The Cd_In defect (next to 1 In and 3 Se) in ordered InTe0.5Se0.5 [P63mc, No. 186] (1 out of 16) was studied in PET-OMat-S+D3(BJ) (machine-learned potential), where its substitution energy equals 0.37 eV.
The Ge_Al defect (next to 4 Cu and 4 Ir) in Al4 Co1 Cu2 Ir1 [P4mm, No. 99] (with 25% germanium) was studied in WC, where its density of states within about 0.4 eV of the Fermi level equals 0.410 states/eV per atom, its net spin moment of the cell equals 0.033 μB and its largest spin moment on one atom equals 0.050 μB.
Ge1 N2 O1 Si1(001) surface [P21, No. 4] (9.6 Å thin film) was studied in revPBE, where its electron affinity equals 3.40 eV.
Within PET-OMat-S (machine-learned potential), Al1 B4 Mg1 [Immm, No. 71] is found to have a volume of 8.9 Å³ per atom.